We ran r²SCAN on Co3FeS8 [R-3] and found that its K_0 is 124 GPa.
We ran r2SCAN shifted to the HSE06 gap on Ba2H3Br [P-3m1] and found that its ordinary index n_o at 589 nm (E ⊥ c) is 2.07 and its refractive index along the c axis at 589 nm is 1.99.
We ran r2SCAN+rVV10 on Cs2NiTe2 [Immm] and found that its E_form is -0.8 eV per atom.
We ran r2SCAN+rVV10 on C22H30N12O8Zn [P-1] and found that its E_hull is 187 meV atom⁻¹, its cohesive energy per atom is 4.71 eV per atom and its mass density is 1.69 g/cm³.
When La8Ge3AsTe4 [R-3m] is calculated with r2SCAN+rVV10, the closest La–Ge contact distance is 3.07 Å, the closest La–As contact distance is 3.09 Å and the closest La–Te contact distance is 3.29 Å.
When BaInCrF6 [P3m1] is calculated with r2SCAN+U, the ab-plane hole mass is 2.1 m₀ and the c-axis hole effective mass is 3.6 m₀.
When Zr2NiPdCu2Al2 [P-4m2] is calculated with r²SCAN, the mean atoms-in-molecules (AIM) charge on Zr is 1.54 e, the mean atoms-in-molecules (AIM) charge on Ni is -1.40 e, the mean atoms-in-molecules (AIM) charge on Pd is -1.80 e, the mean atoms-in-molecules (AIM) charge on Cu is -0.91 e and the mean atoms-in-molecules (AIM) charge on Al is 0.97 e.
We ran r²SCAN on VFeRhGa [F-43m] and found that its K_0 is 196 GPa.
We ran r²SCAN on Sc8CP3Te3 [R-3m] and found that its reflectivity at 450 nm is 35 %, its reflectivity at 550 nm is 29 %, its reflectivity at 633 nm is 29 % and its reflectivity at 650 nm is 29 %.
When LaY4Pd5 [P4/mmm] is calculated with r²SCAN, the C_abs/V of a small sphere in water (400–700 nm) is 29 μm²/μm³ and the C_abs/V of a small sphere in water (700–1350 nm) is 8.3 μm²/μm³.
When Ta4CoAl [P4/mcc] is calculated with r²SCAN, the CIE L* is 78, the CIE 1976 a* coordinate is 4, the colour coordinate b* is 1 and the C* (CIELAB color) is 4.
We ran r2SCAN+rVV10 on Au2ZrTe3 [C2/m] and found that its E_form is -0.5 eV per atom.